Computed values

According to HSE, BaCeN2 (P6_3/mmc) has a volume of 18.1 Å³/atom.
According to a test of r2SCAN+U's magnetic order (no splitting calculated), AsNiO4 (P2_1/c) (remark: not an altermagnet) has an average altermagnetic spin splitting (HSE06) of 0.000 eV.
At the r2SCAN+rVV10 level, SiSb4 (I41/a) shows a heat of formation of 0.37 eV/atom.
According to GGA-PBEsol, As3TiV4 (Pnma) has a calculated density of 7.04 g cm⁻³, an energy relative to the most stable decomposition products of 58 meV per atom and a N(E_F) of 0.67 per eV per atom.